Simulation summary

formula & space group & system & method & remark & result \\
\hline
2H-AlN & - & Ti–Y complex (Ti_Al–Y_Al), charge -1, spin 1, about Cs symmetry, nucleus: Al with 4 N at 1.81 to 1.92 Å, 3.32 Å from the atom with the most spin, mean of 2 alike & r2SCAN on HSE06 geometries & the sign means little, as η is near 1 & ²⁷Al C_Q 5.74 MHz \\
alpha-Al2O3 & R-3c & Rh on the Al site (Rh_Al), charge -1, spin 1/2, about C1 symmetry, nucleus: Al with 6 O at 1.82 to 2.03 Å, 2.76 Å from the atom with the most spin & PBEsol on HSE06 geometries & - & ²⁷Al C_Q -1.83 MHz; spin density integrated over the atom's Voronoi cell -0.001 electrons \\